(101) surface of α-cristobalite SiO2 with 4.9 Q³ silanols/nm², band of the Si-O stretch of OH bonded to Si (mixed with the bend of OH bonded to Si; motion of the slab's own bonds; the higher in wavenumber of 2 such; one mode per cell) at the reacting site after the step O-Hf(C5H5)(NMe2)2* → O-HfH(C5H5)(NMe2)* + MeN=CH2 (earlier: HfCp(NMe2)3 binds at O-H and loses NMe2 as HNMe2), simulation cell of 1.6 nm² by DFT-PBEsol (remark: not checked against measurements; the product may have lower forms) → infrared intensity per cell for polarization perpendicular to the surface 2.9 km/mol